DFT results

TASK run on a regular O atom (as a self-trapping site) near the interface of amorphous Al2O3 on amorphous InGa3Zn2O8, 1.9 Å into the amorphous Al2O3 from interface 2, at a site bonded to 2 Al (remark: one site in one model; one charge is only metastable; the glass itself may hold the carrier; the same calculation in HSE06 missed its lab check) finished: transition level above valence band of amorphous InGa3Zn2O8 (+2/+1) = -0.61 eV, transition level above valence band of amorphous InGa3Zn2O8 (+1/0) = -0.14 eV
HISS run on near-interface C_O plus H in an a-HfO2/a-InGa3Zn2O8 stack, depth in a-HfO2 = 0.1 Å, relative to interface 1 (remark: one site in one model; a metastable level in HSE06; the glass itself may hold the carrier; includes a wider rearrangement of the stack; its depth differs with its charge; the same calculation in HSE06 missed its lab check) finished: transition level above valence band of amorphous InGa3Zn2O8 (+2/+1) = 3.29 eV